Task: estimate the GFN1-xTB (tight binding) result for B2NAs (P3m1, trigonal).
Answer: volume 9.8 Å³ per atom

Q: What does PBE give for SnSi3 (P3m1)?
A: The volume is 24.0 Å³ per atom.